Calculated properties

Task: estimate the BEEF-vdW on rescaled rev-vdW-DF2 geometries result for one oxygen atom incorporated on the scandium sublattice of Al3Sc at 2.6 Å below the Al/Sc-terminated (111) face (optimized geometry has O off its nominal site) (remark: the same calculation in rev-vdW-DF2 missed its lab check on pure metals; metastable, as the impurity lies lower away from the site).
Answer: ΔE for host + H2O(g) → host with O replacing one Sc + H2(g) + Sc(s) 1.41 eV and segregation energy relative to the equivalent site 4.9 Å below the surface (negative if this site is favored) -0.51 eV

Task: estimate the RPBE on rescaled rev-vdW-DF2 geometries result for substitutional Zr at the Ru site 1.3 Å below the Al-terminated RuAl(100) surface (remark: the same calculation in rev-vdW-DF2 missed its lab check on pure metals).
Answer: ΔE_sub (Zr from Zr(s), Ru to Ru(s)) 1.25 eV and segregation energy relative to the equivalent site 4.3 Å below the surface (negative if this site is favored) 1.00 eV

Q: What does r2SCAN+rVV10 on rescaled rev-vdW-DF2 geometries give for a single Sb_Ru defect on a site 3.9 Å under the stepped (10-15) surface of Ru (remark: the same calculation in rev-vdW-DF2 missed its lab check on pure metals)?
A: The substitution energy of Sb for Ru (Sb referenced to gas-phase SbH3 minus 3/2 H2, Ru to solid Ru) is -0.60 eV.

Task: estimate the rev-vdW-DF2 result for Ta-doped Rh(110) (one substitutional dopant, site 4.0 Å below the surface) (remark: this method missed its lab check on pure metals).
Answer: ΔE_sub (Ta from Ta(s), Rh to Rh(s)) -2.23 eV and segregation energy relative to the equivalent site 5.2 Å below the surface (negative if this site is favored) -0.11 eV

Q: What does r2SCAN+rVV10 on rescaled rev-vdW-DF2 geometries give for B in place of one Si atom 2.7 Å below the Si-terminated hexagonal MoSi2(10-11) surface (remark: the same calculation in rev-vdW-DF2 missed its lab check on pure metals)?
A: The substitution energy of B for Si (B referenced to gas-phase BH3 minus 3/2 H2, Si to solid Si) is 0.50 eV and the segregation energy relative to the equivalent site 4.5 Å below the surface (negative if this site is favored) is 0.00 eV.

Task: estimate the BEEF-vdW on rescaled rev-vdW-DF2 geometries result for substitutional Sn at the Ni site 0.1 Å below the Ni/Si-terminated NiSi(010) surface (axis convention b < a < c, Sn relaxes away from the substitutional site) (remark: the same calculation in rev-vdW-DF2 missed its lab check on pure metals; metastable, as a structure with a displaced host atom lies lower).
Answer: substitution energy (Sn taken from solid α-Sn, Ni returned to ferromagnetic solid Ni) 0.32 eV and segregation energy relative to the equivalent site 5.0 Å below the surface (negative if this site is favored) -3.62 eV

Q: What does RPBE on rescaled rev-vdW-DF2 geometries give for I in place of one Si atom in the top plane of the Co/Si-terminated CoSi2(110) surface (I relaxes off the site) (remark: the same calculation in rev-vdW-DF2 missed its lab check on pure metals)?
A: The I_Si defect formation energy with chemical potentials fixed by gas-phase HI minus ½ H2 for I and the elemental solid for Si is 0.04 eV and the segregation energy relative to the equivalent site 3.8 Å below the surface (negative if this site is favored) is -3.99 eV.

Q: What does rev-vdW-DF2 give for W in place of one Si atom 5.1 Å below the Si-terminated C49-TiSi2(021) surface (axes a < c < b) (remark: this method missed its lab check on pure metals; the real surface would probably be partly covered by its own adatoms)?
A: The ΔE_sub (W from W(s), Si to Si(s)) is 2.58 eV.

Task: estimate the BEEF-vdW on rescaled rev-vdW-DF2 geometries result for Ta-doped Ir(111) (one substitutional dopant, site 2.2 Å below the surface) (remark: the same calculation in rev-vdW-DF2 missed its lab check on pure metals).
Answer: ΔE_sub (Ta from Ta(s), Ir to Ir(s)) -2.84 eV and segregation energy relative to the equivalent site 4.4 Å below the surface (negative if this site is favored) -0.62 eV

Q: What does r2SCAN+rVV10 on rescaled rev-vdW-DF2 geometries give for the MnP-type RhSi(011) slab in which one Rh atom 3.3 Å below the Si-terminated surface is replaced by Mg (lattice constants ordered b < a < c) (remark: the same calculation in rev-vdW-DF2 missed its lab check on pure metals)?
A: The ΔE_sub (Mg from Mg(s), Rh to Rh(s)) is 1.85 eV.